We ran HISS on substitutional silicon (Si_Al) near the interface in an amorphous Al₂O₃-on-InGaZnO₄ stack, both layers amorphous (d = 0.5 Å from interface 2 into a-Al₂O₃, local coordination 4 × O) (remark: one site in one model; shallow levels aren't counted) and found that its Fermi-level-independent charge state in the band gap of amorphous InGaZnO₄ is 1 e.